DFT results

Q: What does DFT-HSE06 give for interstitial H near the pseudomorphic In0.5Ga0.5P/GaAs(001) interface (5.3 Å into the In0.5Ga0.5P from interface 1, bonded to 1 P at charge +1, bonded to 1 Ga at charge -1, Fermi level at the VBM of GaAs, against H2 molecules) (remark: one site in one model; its depth differs with its charge; not checked against measurements)?
A: The defect formation energy in charge state +1 is 0.67 eV and the defect formation energy in charge state -1 is 2.40 eV.

Q: What does HISS give for V_O near the Al2SiO5/GaN(0001) interface (4.8 Å into the amorphous Al2SiO5 from interface 2, the N face, (000-1), of GaN against Al2SiO5, at a site bonded to 3 Al, Fermi level at the VBM of GaN, against O2 molecules) (remark: one site in one model; not converged with the cell's size; not checked against measurements)?
A: The defect formation energy in charge state 0 is 6.68 eV.

Task: estimate the DFT-r2SCAN result for an O atom in an interstitial position near the boundary between monoclinic HfO2(001) and amorphous SiO2 (0.3 Å into the monoclinic HfO2 from interface 2, bonded to 2 O at charge +2, bonded to 2 Hf + 1 Si at charge -2, Fermi level at the VBM of monoclinic HfO2, against O2 molecules) (remark: one site in one model; the defect moves or rebonds away from this site; its depth differs with its charge; not checked against measurements).
Answer: defect formation energy in charge state +1 -0.31 eV

Q: What does DFT-HSE06 give for the F_O defect in a-In-Ga-Zn-O with a cation ratio of In:Ga:Zn = 10:1:1 (at an O site originally bonded to Ga at 1.83 Å, Zn at 1.94 Å, In at 2.13 Å, Fermi level at the conduction band minimum, against ½F2 and ½O2) (remark: a learned potential made the glass; not checked against measurements; one site in one model; may include the glass's own relaxation; includes a lasting rearrangement of the glass)?
A: The formation energy in charge state +1 is -1.96 eV.